DFT results

1. TaNbC (Cm): LAK (remark: doubtful: it includes the strain energy of another functional's geometry) mixing enthalpy with respect to P-31m Nb2C and P-31m Ta2C -0.967 meV per atom